Calculated properties

| crystal | system | theory | remark | solute-induced increase in specific grain boundary resistance [fΩ m²] | resistance-area product [fΩ m²] | mean electron reflectance [%] | ballistic Landauer conductance per unit area [×10¹⁵ S/m²] |
|---|---|---|---|---|---|---|---|
| Ag at the Σ3 (112)[1-10] symmetric tilt grain boundary (coherent twin) in bcc Mo | substitutional at Mo site, 8.22 solute atoms/nm² | PBEsol + Landauer transport | the same calculation in r2SCAN missed its lab check on pure metals' clean boundaries; the solute changed the boundary's structure; may not be converged | 0.386 | 1.03 | 56.2 | 0.5435 |